Calculated properties

Calculations on hexagonal HoRhIn in P-62m, #189 with r²SCAN yield a formation energy of -0.9 eV/atom.